Simulation summary

rhombohedral BiPrSe2 (R-3m) was studied in r2SCAN+rVV10, with independent particles, where its extinction coefficient k of the film at 248 nm equals 1.30 and its film refractive index at 248 nm equals 1.97.